B2GP-PLYP-D3(BJ)//ωB97X-D3(BJ) predicts that gaseous IrS⁺ (quintet, cation of: iridium monosulfide) (remark: the singlet is spin-contaminated, so the true gap may differ much) has an E(singlet) − E(quintet) of 0.56 eV.

PBE0-D3(BJ)//ωB97X-D3(BJ) gives gaseous RuHCl (name: chlorohydridoruthenium) (remark: the singlet is spin-contaminated, so the true gap may differ much; a ground state's spin is unsure) an E(singlet) − E(quintet) of 0.42 eV.

PBE0-D3(BJ)//ωB97X-D3(BJ) gives gaseous Cr(PF3)3 (name: tris(trifluorophosphine)chromium) (remark: a ground state's spin is unsure) an E(singlet) − E(quintet) of 0.37 eV.

B2GP-PLYP-D3(BJ)//ωB97X-D3(BJ) predicts that gaseous MoBr2(CO) (name: dibromo(carbonyl)molybdenum) (remark: the singlet is spin-contaminated, so the true gap may differ much) has an E(singlet) − E(quintet) of 0.20 eV.

PBE0-D3(BJ)//ωB97X-D3(BJ) predicts that gaseous RuOI⁻ (quintet, anion of: iodooxoruthenium) (remark: the singlet is spin-contaminated, so the true gap may differ much) has an E(singlet) − E(quintet) of 0.61 eV.

B2GP-PLYP-D3(BJ)//ωB97X-D3(BJ) predicts that gaseous ReH3 (name: rhenium trihydride) (remark: the singlet is spin-contaminated, so the true gap may differ much; a ground state's spin is unsure) has an E(singlet) − E(quintet) of 0.45 eV.

r2SCAN-D4//ωB97X-D3(BJ) gives gaseous W(PF3) (name: (trifluorophosphine)tungsten) (remark: the singlet is spin-contaminated, so the true gap may differ much; a ground state's spin is unsure) an E(singlet) − E(quintet) of 0.45 eV.

B2GP-PLYP-D3(BJ)//ωB97X-D3(BJ) predicts that gaseous OsCl4 (name: osmium tetrachloride) (remark: a ground state's spin is unsure) has an E(singlet) − E(quintet) of -0.04 eV and a ΔE_elec(triplet − quintet) of 0.20 eV.

r2SCAN-D4//ωB97X-D3(BJ) predicts that gaseous Mo(PMe3)2 (name: bis(trimethylphosphine)molybdenum) (remark: the singlet is spin-contaminated, so the true gap may differ much) has an E(singlet) − E(quintet) of 0.26 eV.

PBE0-D3(BJ)//ωB97X-D3(BJ) gives gaseous NiOF⁺ (quintet, cation of: fluorooxonickel) (remark: the singlet is spin-contaminated, so the true gap may differ much; a ground state's spin is unsure) an E(singlet) − E(quintet) of 0.11 eV.

r2SCAN-D4//ωB97X-D3(BJ) predicts that gaseous IrClBr⁺ (quintet, cation of: bromochloroiridium) (remark: the singlet is spin-contaminated, so the true gap may differ much; a ground state's spin is unsure) has an E(singlet) − E(quintet) of 0.39 eV.

PBE0-D3(BJ)//ωB97X-D3(BJ) gives gaseous WCl(NH2) (name: amidochlorotungsten) (remark: the singlet is spin-contaminated, so the true gap may differ much; a ground state's spin is unsure) an E(singlet) − E(quintet) of 0.75 eV.

ωB97M-V//ωB97X-D3(BJ) predicts that gaseous Mo(dmae)2 (name: bis(2-dimethylaminoethoxo)molybdenum) (remark: the singlet is spin-contaminated, so the true gap may differ much; a ground state's spin is unsure) has an E(singlet) − E(quintet) of 0.45 eV.